* a free-standing (110) film of 6 cation layers cut from tetragonal (P42/nmc) ZrO2, indexed on a 3.6 × 3.6 × 5.2 Å cell, with 2 × (O replaced by NH) on each face per 26 Å² cell: r2SCAN on r2SCAN+rVV10 geometries (remark: not checked against measurements; the bare film is only metastable; it may have no barrier to the lower form; only metastable) reaction energy relative to the bare film per O replaced by NH, with NH3 consumed and H2O released (negative if favorable) 0.952 eV
* vacuum-separated HfO2 (001) slab containing 6 cation planes and constructed from the non-centrosymmetric orthorhombic structure (space group Pca2_1), [001] polar axis, 1×2 in-plane cell, 1 F⁻ per 52 Å² cell added to the positive side, each paired with one F replacing O on the negative side: LDA on r2SCAN+rVV10 geometries (remark: not checked against measurements; includes the effect of the field from its faces' net charge; rough, as the bare film leaves this phase) E(modified film + released H2O) − E(bare film + consumed HF), per pair of charges added to the faces -0.868 eV